DFT results

Formula; Space group; Case; Method; Remark; Result
Cu2ZnSnSeTe3; Cm, No. 8; neutral Sn monovacancy (V_Sn), supercell size: 32 atoms, reference: pure elements; LDA; doubtful: it includes the strain energy of another functional's geometry; formation enthalpy 2.33 eV
ZrNbGa intermetallic; I4/mmm, No. 139; (100) slab, film 9.6 angstroms in thickness; r2SCAN+SOC; -; work function 3.74 eV